{"compound": "hexagonal NbS", "space_group": "P6̄m2", "system": "+2% biaxial strain in the (10-10) plane", "method": "HSE06 hybrid DFT", "lowest ω_opt(Γ) (< 0 if imaginary) [cm^-1]": 352.5}
{"compound": "tetragonal LuSi₂TaO₈", "space_group": "I4̄m2", "method": "DFT (PBEsol)", "lowest ω_opt(Γ) (< 0 if imaginary) [cm^-1]": 121.7, "relative permittivity ε_r (electronic contribution, averaged over directions)": 4.212, "direction-averaged lattice contribution to the thermal conductivity at room temperature [W/(m·K)]": 15.03, "lattice thermal conductivity perpendicular to the c axis at room temperature [W/(m·K)]": 14.50, "lattice thermal conductivity κ_L along c at room temperature [W/(m·K)]": 16.09, "lattice thermal conductivity (κ_xx + κ_yy + κ_zz)/3 at room temperature with one isotope per element [W/(m·K)]": 15.05}
{"compound": "trigonal TaV₃C₂N₂", "space_group": "P3m1", "method": "DFT (PBEsol)", "lowest ω_opt(Γ) (< 0 if imaginary) [cm^-1]": 130.7, "basal-plane ρ_e-ph at room temperature [μΩ·cm]": 58.17, "c-axis resistivity due to electron-phonon scattering at room temperature [μΩ·cm]": 107.1, "electron-phonon coupling strength λ": 0.721, "electronic mean free path at room temperature [nm]": 1.808}
{"compound": "monoclinic Zr₂NiSi", "space_group": "P2₁/m", "method": "HSE06 hybrid DFT", "lowest ω_opt(Γ) (< 0 if imaginary) [cm^-1]": 111.2}
{"compound": "hexagonal BaLaCu₄", "space_group": "P6/mmm", "system": "on the lattice of BaLaZn4", "method": "DFT (PBEsol)", "lowest ω_opt(Γ) (< 0 if imaginary) [cm^-1]": 37.92, "basal-plane ρ_e-ph at room temperature [μΩ·cm]": 35.28, "c-axis resistivity due to electron-phonon scattering at room temperature [μΩ·cm]": 176.4, "electron-phonon coupling strength λ": 0.574, "electronic mean free path at room temperature [nm]": 3.852}
{"compound": "CaScLi2Ga2", "space_group": "P-3m1", "system": "+4.5% biaxial strain in the (0001) plane, other dimensions held", "method": "PET-OMat-S (machine-learned potential)", "lowest ω_opt(Γ) (< 0 if imaginary) [cm^-1]": 65.47}
{"compound": "cubic Ti₂PdAg", "space_group": "Fm3̄m", "system": "on the lattice of Sc2PdAg", "method": "DFT (PBEsol)", "lowest ω_opt(Γ) (< 0 if imaginary) [cm^-1]": -43.80}
{"compound": "orthorhombic KBa₂SbO₅", "space_group": "Immm", "method": "r2SCAN meta-GGA", "lowest ω_opt(Γ) (< 0 if imaginary) [cm^-1]": 48.21, "relative permittivity ε_r (electronic contribution, averaged over directions)": 3.545, "direction-averaged n(0)": 1.883}
{"compound": "orthorhombic TaNi₅", "space_group": "Cmmm", "method": "HSE06 hybrid DFT", "lowest ω_opt(Γ) (< 0 if imaginary) [cm^-1]": 141.7}
{"compound": "MoSi2-type Au₂Al", "system": "+1% biaxial strain in the (110) plane", "method": "HSE06 hybrid DFT", "lowest ω_opt(Γ) (< 0 if imaginary) [cm^-1]": 76.41}
{"compound": "rhombohedral Ga₄BP₄Sb", "space_group": "R3m", "system": "at 3 GPa", "method": "PET-OMAD-S (machine-learned potential)", "lowest ω_opt(Γ) (< 0 if imaginary) [cm^-1]": 36.88}
{"compound": "orthorhombic ordered Ge₀.₅Si₂.₅C", "space_group": "Pmm2", "system": "+3.6% uniaxial strain along [100], other dimensions held", "method": "r2SCAN meta-GGA", "lowest ω_opt(Γ) (< 0 if imaginary) [cm^-1]": 115.2}
{"compound": "InAlSTe", "space_group": "Pm", "system": "+1% biaxial strain in the (001) plane, other dimensions held", "method": "DFT (PBEsol)", "lowest ω_opt(Γ) (< 0 if imaginary) [cm^-1]": 39.32, "relative permittivity ε_r (electronic contribution, averaged over directions)": 12.90, "direction-averaged n(0)": 3.592}
{"compound": "SrPtMg2Si", "space_group": "I4mm", "method": "PET-OMAD-S (machine-learned potential)", "lowest ω_opt(Γ) (< 0 if imaginary) [cm^-1]": 94.26}
{"compound": "trigonal Sn₃S₄Se₂", "space_group": "P3m1", "method": "r2SCAN+rVV10", "lowest ω_opt(Γ) (< 0 if imaginary) [cm^-1]": 20.54}
{"compound": "orthorhombic ordered In₀.₆Ga₀.₄P₀.₈As₀.₂", "space_group": "Imm2", "system": "-1.5% biaxial strain in the (001) plane", "method": "HSE06 hybrid DFT", "lowest ω_opt(Γ) (< 0 if imaginary) [cm^-1]": 53.27}